Calculated properties

Ga2 La1 O6 Y1 (P4/mmm, No. 123) by revPBE (remark: doubtful: it includes the strain energy of another functional's geometry) → heat of formation -2.38 eV atom⁻¹
ordered Si0.5Ge2.5N4 (Pm, No. 6) by PET-MAD-S 1.6 (machine-learned potential) → heat of formation -0.37 eV atom⁻¹
ordered Mg0.5Zn0.5O (P3m1, No. 156) by PBE+D3(BJ) (remark: doubtful: it includes the strain energy of another functional's geometry) → heat of formation -2.07 eV atom⁻¹
Ca5 Mn4 O9 (Cm, No. 8) by PBE+U → heat of formation -2.71 eV atom⁻¹